Computed values

Q: What does optB88-vdW//rev-vdW-DF2 give for the reaction Co(tmeda)Cl2* → Co(CH3N(CH3)CH2CHN(CH3)CH3)Cl2* + H* on Si-terminated CoSi2(111) precovered with 6.1 Co per nm² (1.49 nm² cell, tmeda: tetramethylethylenediamine) (remark: the same calculation in rev-vdW-DF2 missed its lab check on clean surfaces' barriers; the barrier may be too high, as the path starts above the reactants' lowest state; the clean surface was searched harder than the layer; the clean surface's value is doubtful)?
A: The transition-state energy relative to that on the clean surface, both referenced to the gas phase is 0.15 eV.

Task: estimate the ωB97M-V/SMD//B3LYP-D4 with 12 explicit outer waters result for aqueous [Fe(C6H4O2)2(H2O)2]⁻ + C6H4O2²⁻ ⇌ [Fe(C6H4O2)3]³⁻ + 2 H2O (ligand, in any protonation state: catecholate) (remark: this method missed its lab check; the method's mean absolute error on like measurements is 2.5 log units).
Answer: log K for binding at 25 °C 11.3 and ΔG° of reaction at 25 °C -64.4 kJ mol⁻¹

Task: estimate the HSE06 result for the Zr_Hf–Lu_Hf pair in baddeleyite-type hafnium oxide (charge +1, spin 1, about C1 symmetry, nucleus: O with 1 Zr at 2.07 Å, 1 Hf at 2.10 Å, 1 O at 2.34 Å and 1 Lu at 2.43 Å, 2.95 Å from the atom with the most spin).
Answer: ¹⁷O A_iso -26.4 MHz, uniaxial hyperfine constant b of the oxygen-17 nucleus (A∥ = a + 2b) -38.1 MHz, nuclear quadrupole coupling constant of ¹⁷O -8.82 MHz, η 0.33, spin density integrated over the atom's Voronoi cell 0.486 electrons and integrated s spin density inside the atomic PAW sphere 0.010 electrons

Q: What does ωB97X-D3(BJ) give for the transition state of the gas-phase protolysis NbH3Cp2 + HCOOH → NbH3(HCOO)Cp + CpH (singlet path)?
A: The H-C distance (forming bond) is 1.34 angstrom and the MBO(H···C) for the bond being formed is 0.50.

Q: What does r2SCAN on HSE06 geometries give for the Al_In–Al_In pair in bixbyite indium oxide (charge +1, spin 1/2, on the In site with 6 O at a mean 2.18 Å and the In site with 6 O at a mean 2.19 Å, about C1 symmetry, nucleus: O with 1 Al at 1.88 Å and 2 In at 2.32 to 2.34 Å, with the most spin) (remark: in a test radical the isotropic part was over 25% off the all-electron value)?
A: The ¹⁷O A_iso is -80.3 MHz and the uniaxial hyperfine constant b of the oxygen-17 nucleus (A∥ = a + 2b) is -101 MHz.

Q: What does PBEsol on r2SCAN geometries give for In impurity in titanium disilicide (TiSi2) (space group Cmcm) (rich limits set by the pure elements or spontaneous vacancies, ignoring other compounds) (remark: not checked against measurements; a lower, disordered structure isn't counted; this route is in doubt)?
A: The equilibrium E_a for interstitial diffusion from the ground-state site, Ti-rich is 7.48 eV and the equilibrium E_a for interstitial diffusion from the ground-state site, Si-rich is 6.47 eV.

Q: What does r2SCAN with HSE06 band edges give for the Mn_Al defect in magnesium aluminate spinel (remark: this method missed its lab check on levels)?
A: The 0–0 transition energy for electron capture starting from charge state +1 is 3.81 eV, the reorganization energy for electron capture by the q = +1 defect is 1.46 eV, the mean energy of the phonons coupled to electron capture by a center of charge +1 is 82 meV, the lower-bound Huang-Rhys factor for capture of an electron by the defect with charge +1 is 17.7, the classical ΔE_b for nonradiative electron capture at charge +1 is 0.95 eV and the emission linewidth at 300 K for electron capture by the +1 charge state is 0.85 eV.

Q: What does r²SCAN give for Mg on Mo's site in MoC (space group P-6m2) (rich limits set by the pure elements or spontaneous vacancies, ignoring other compounds) (remark: not checked against measurements)?
A: The Mg impurity formation energy in the Mo-rich limit, referenced to bulk Mg is 3.52 eV and the Mg impurity formation energy in the C-rich limit, referenced to bulk Mg is 3.09 eV.